Computed values

According to DFT-r2SCAN, ScRh3B2 in P6/mmm has an average DOS within approximately ±0.4 eV of the Fermi level of 0.393 states/eV per atom.

According to optPBE-vdW, HfIrNi2Ge2 in P4mm has an average DOS within approximately ±0.4 eV of the Fermi level of 0.755 states/eV per atom.